DFT results

ScGaAl2N4 (P2/m), on the lattice of ScInAl2N4
functional: r²SCAN
average distance from each atom to its closest neighbor: 2.122 Å
average of the 6 shortest interatomic distances from the Ga site: 2.202 Å

Cs3LaLu2S6 (Cm)
functional: GAM
remark: doubtful
hole effective mass (harmonic mean over directions): 0.864 mₑ

BiSbAs2 (R3m)
functional: HSE06+D3(BJ)
N(E) within ~0.2 eV of EF: 0.137 states/eV per atom
polycrystalline shear modulus in the Voigt-Reuss-Hill approximation: 24.30 GPa
polycrystalline Young's modulus (Hill): 60.72 GPa
second-order elastic constant C11: 93.15 GPa
second-order elastic constant C12: 29.15 GPa
second-order elastic constant C13: 18.76 GPa

PtTa7 (I4/mmm, #139)
functional: HSE
compression modulus: 223 GPa

Pt4VMnTi2 (Cmmm, #65)
functional: HISS
N(E) within ~0.2 eV of EF: 0.220 states/eV per atom
spin polarisation in the vicinity of the Fermi level: -13.12 %
largest single-site spin moment (m_max): 4.438 μ_B

CaNaRb2F6 (Fm-3m, #225), pressurized to 3 GPa
functional: HSE
mean atomic volume: 16.6 Å^3/atom

T2-Al2MgC2
functional: LAK
ΔEf: -0.18 eV atom⁻¹

AlCdInSc (Pmmm, #47)
functional: GGA-PBEsol
remark: without LO-TO splitting
highest-frequency Γ mode without LO–TO splitting: 257 cm-1

ordered Sc0.4In0.4Al0.2N (R3m, #160)
functional: r2SCAN+D3(BJ)-ATM
mean atomic volume: 11.2 Å^3/atom

Pd4Nb (I4/m, #87), biaxially strained by -1.5% in the (001) plane
functional: r²SCAN
lattice parameter a: 6.201 Å
unit-cell parameter c: 3.926 Å
D_calc: 11.41 g cm⁻³
average distance from each atom to its closest neighbor: 2.759 Å
shortest Nb–neighbor distance in the first coordination shell: 2.766 Å
d_max from Nb to its first coordination shell: 2.773 Å

AlPdZrMg (F-43m, #216)
functional: HSEsol+SOC
N(E) within ~0.2 eV of EF: 0.370 states/eV per atom
average electron speed at the Fermi level: 6.218 10⁵ m/s

FeMnLaSi2 (I-4m2, #119)
functional: HSE
wavenumber of the lowest-lying optical phonon at the Brillouin zone centre (negative if imaginary): 144.6 cm-1